Calculated properties

crystal; space group; system; functional; remark; result
WRhPt; Imm2; -; DFT-PBEsol; -; lowest optical phonon at the zone centre (negative if imaginary) 119.8 cm⁻¹
Cr2Fe5; No. 139; (001) surface plane, 9.6 Å film; v2-sregTM; -; "density of states within about 0.2 eV of the Fermi level 0.872 states/eV per atom; spin polarisation near the Fermi level 57.73 %; largest spin moment on one atom 2.924 μB"
LaNiAu2; No. 63; (010) surface plane, 14.6 Å film; vdW-DF3-opt2; -; density of states within about 0.2 eV of the Fermi level 0.605 states/eV per atom
Au2Ag3; No. 12; (001) surface plane, 13.6 Å film; vdW-DF-cx; doubtful: it includes the strain energy of another functional's geometry; surface energy 1.5 J/m2
SnTe2; P-3m1; (0001) surface, 11.4 Å film; MS-PBEl; -; density of states within about 0.2 eV of the Fermi level 0.328 states/eV per atom
Pt9CuSn2; P4/mmm; Pd substituting for Pt (site 4 of 4), 1 in 18; DFT-PBEsol; -; density of states within about 0.4 eV of the Fermi level 0.758 states/eV per atom
Pt2AuGa2; No. 127; -; DFT-PBEsol; -; density of states within about 0.2 eV of the Fermi level 0.247 states/eV per atom
AgCd2GaS4; I-42m; (100) surface, 8.6 Å film; DFT-HSE06; -; electron affinity 4.6 eV